Crystal  Symmetry  System  Functional  Result
Pb4Ge2TeSe5  C2/m  -  r2SCAN meta-GGA  heat of formation -0.44 eV per atom
Ag13In3  Amm2  Sn substituting for In (next to 11 Ag and 1 In), 1 in 6  HSE06 hybrid DFT  energy of substitution 0.30 eV